Computed values

amorphous ZrSiO₄ network, one Ar atom, at one cell's bottleneck, in a ring of 1 Zr, 6 Si and 7 O atoms, centred 1.68 Å from the nearest atom of the undisturbed glass, closest contact Ar to O 2.60 Å by PBE0-D3(BJ) on r²SCAN+rVV10 geometries (remark: not checked against measurements; a learned potential made the glass) → overall permeation barrier along the optimal minimum-energy path (MEP) through the glass, referenced to the isolated gas species 2.31 eV, activation energy for diffusion, from the most stable site to the top of the easiest path through the glass 2.34 eV
the reaction CH3CH2I* → CH3CHI* + H* on Ru(0001) precovered with 5.9 CH3 per nm², 1.02 nm² cell by rev-vdW-DF2 (remark: not checked against measurements; an adsorbed state may be short-lived) → ΔE_rxn (species adsorbed separately) 0.17 eV
gaseous WOBr4, name: tetrabromooxotungsten by binary-encounter-Bethe (BEB) theory on G0W0 levels//ωB97X-D3(BJ) (remark: not checked against measurements) → total electron ionization cross section at 70 eV 22.8 Å², total electron ionization cross section at 100 eV 21.6 Å², total electron ionization cross section at 200 eV 16.5 Å², total electron ionization cross section at 500 eV 9.41 Å², total electron ionization cross section at 1000 eV 5.64 Å²
amorphous GaZnO_x (Ga/Zn = 1/5), O atom (bonded to 4 Zn; 3.59 Å from the defect) at an O vacancy (charge +2; the missing O was bonded to 1 Ga and 3 Zn; nearest metals Zn at 1.8 Å, Zn at 2.1 Å, Zn at 2.3 Å, Ga at 2.5 Å and Zn at 3.2 Å) by r²SCAN (remark: not checked against measurements; a learned potential made the glass; without the cell's charged background, about 0.2 eV higher per unit of positive charge; with the core hole its sign may differ) → O 1s binding energy shift in the initial-state approximation, relative to the O mean in the pristine film -0.36 eV, O 1s binding energy shift without final-state effects, relative to the same atom in the absence of the defect -0.23 eV
Al atom inserted into amorphous GeSe, q = +3, EF = Eg/2 above the VBM, average of the lowest-energy sites of all cells by r²SCAN (remark: not checked against measurements; a learned potential made the glass) → formation energy in the Al-rich limit (bulk Al reference) -0.09 eV, solution energy relative to a free Al atom -3.68 eV
hydrogenated amorphous silicon carbide (a-SiC:H, 42 at.% H, Si₄₀C₄₄H₆₀ cell), reaction Si-CH3 + HBr → Si-Br + CH4 of one molecule with one Si-CH3 bond, single typical site, bond length 1.89 Å, first shell of target Si: 4 C, of leaving C: 3 H and 1 Si, angles to the bond at C: 111°, 111°, 112° by PBE0-D3(BJ) on r²SCAN+rVV10 geometries (remark: the glass is a bond-switching model) → calculated supercell bandgap at the Γ point prior to insertion of the molecule 4.67 eV, calculated HOMO–LUMO gap of the reactant-complex cell at Γ 4.68 eV, calculated gamma-point energy gap of the simulation cell at the TS geometry 4.63 eV, calculated Eg (supercell, Γ, product state) 4.66 eV
perovskite BaZrO₃ with 2 Bi substituting for Ba and 1 Ba vacancy per 8 formula units, stress-free P4mm structure, most stable ordering found, pseudocubic frame with a ≤ b ≤ c by r²SCAN+rVV10 (remark: not checked against measurements) → a 4.174 Å, cell length b 4.174 Å, c-axis length 4.189 Å, V_cell/Z 73.00 Å3, ⟨B–X–B⟩ angle (B = octahedral cation, X = bridging anion) 166.6 deg
amorphous Ga-Zn oxide (Ga:Zn = 2:1), O atom (neighbours Zn at 1.85 Å (which has 4 O), Ga at 1.86 Å (4 O), Ga at 1.88 Å (4 O)), defect-free, quenched sample 8, 1 eV broadening, energy scale calibrated to ZnO's measured peak by r²SCAN with a full core hole (remark: such values missed their lab check; a learned potential made the glass) → O K-edge onset energy (σ = 0.25 Mb) 532.69 eV, spectral centroid Ec of the oxygen K-edge absorption in the range 528 to 548 eV 538.87 eV, energy of the 1st of 3 peaks in the oxygen K-edge X-ray absorption spectrum 534.3 eV, energy of the 2nd of 3 maxima in the oxygen K-edge X-ray absorption spectrum 537.0 eV, O K-edge XANES peak position (peak 3 of 3) 544.7 eV